## tetragonal dinickel boride (Ni2B) (I4/mcm, #140), S-for-B substitution, S doping level: 25%
LDA results
electronic DOS in a window of about ±0.4 eV centered on the Fermi energy: 0.454 states/eV per atom

## marcasite FeTe2 (Pnnm), Sb substituting for Te, 1 in 16
rSCAN results
electronic DOS in a window of about ±0.4 eV centered on the Fermi energy: 0.217 states/eV per atom

## monoclinic NiCoMn2P2 (P21/m, #11), Fe-for-Mn substitution (site 1 of 2), Fe doping level: 25%
r2SCAN results
electronic DOS in a window of about ±0.4 eV centered on the Fermi energy: 0.497 states/eV per atom
spin polarisation of the electronic states near the Fermi level: -32.49 %
net spin magnetisation per cell: 10.26 Bohr magnetons
largest local magnetic moment (spin contribution): 2.868 Bohr magnetons

## SnGe3 (P3m1), P substituting for Sn, 11.1% P
r2SCAN results
electronic DOS in a window of about ±0.4 eV centered on the Fermi energy: 0.130 states/eV per atom

## W2B (I4/mcm), neutral N interstitial, under -2% of biaxial strain in the (001) plane, 24-atom cell
r2SCAN results
electronic DOS in a window of about ±0.4 eV centered on the Fermi energy: 0.481 states/eV per atom

## cubic TeS3 (Im-3m, #229), Se-for-Te substitution, 1/8 substitution
PBE results
electronic DOS in a window of about ±0.4 eV centered on the Fermi energy: 0.570 states/eV per atom

## PtIn2 (Fm-3m), Ir substituting for Pt, 1 in 8
PBE results
electronic DOS in a window of about ±0.4 eV centered on the Fermi energy: 0.430 states/eV per atom

## V2TaTiC4 (P2/c)
PBEsol results
electronic DOS in a window of about ±0.4 eV centered on the Fermi energy: 0.418 states/eV per atom

## tetragonal NiPtFeMn (P4mm, #99), neutral vacancy on the Mn sublattice, 32-atom simulation cell
r2SCAN results
electronic DOS in a window of about ±0.4 eV centered on the Fermi energy: 0.588 states/eV per atom
spin polarisation of the electronic states near the Fermi level: -44.63 %
net spin magnetisation per cell: 59.71 Bohr magnetons
largest local magnetic moment (spin contribution): 3.757 Bohr magnetons

## orthorhombic Si5C (Imm2, #44)
GFN1-xTB (tight binding) results
electronic DOS in a window of about ±0.4 eV centered on the Fermi energy: 0.091 states/eV per atom

## Pb2Ge5Si5 (P3m1), neutral Si vacancy (site 3 of 5), 36-atom cell
PBEsol results
electronic DOS in a window of about ±0.4 eV centered on the Fermi energy: 0.242 states/eV per atom

## trigonal ordered Hf0.5Zr0.5Se1.5Te0.5 (P3m1, #156), neutral Hf antisite on the Zr site, 24-atom simulation cell
r²SCAN+D3(BJ) results
electronic DOS in a window of about ±0.4 eV centered on the Fermi energy: 0.157 states/eV per atom